- gas-phase dissociative electron attachment e⁻ + dmp → (CH3)2NCH2CH2 + CH2⁻, parent molecule: 3-dimethylaminopropyl radical: PBE0-D3(BJ)//ωB97X-D3(BJ) (remark: not checked against measurements) thermodynamic energy threshold E_thr at 0 K 3.62 eV
- gas-phase dissociative ionization e⁻ + CH2NMe2 → MeN=CH2⁺ + CH3 + 2 e⁻, parent molecule: dimethylaminomethyl radical: ωB97M-V//ωB97X-D3(BJ) (remark: not checked against measurements) thermodynamic energy threshold E_thr at 0 K 9.86 eV